{"compound": "alpha-quartz SiO2", "system": "(0001)-oriented surface, t_film = 10.9 Å", "method": "HSE06@PBE", "theoretical band gap [eV]": 5.7, "experiment": "bulk SiO2 (quartz, P3121): band gap = 9.0 eV (approximate)"}
{"compound": "copper oxide CuO", "space_group": "P42/mmc, #131", "system": "(101)-oriented surface, t_film = 5.1 Å", "method": "LDA", "theoretical band gap [eV]": 0.0}